Hg5ZnSe5Te [P3, trigonal] by PET-OMat-S (machine-learned potential) -> bulk modulus 41 GPa
Ta3RhFe2Al3 [P-62m, hexagonal] by r²SCAN -> bulk modulus 208 GPa